DFT results

Ga3Ni5Sr (#63) by r²SCAN => mean atomic volume 15.1 A^3/atom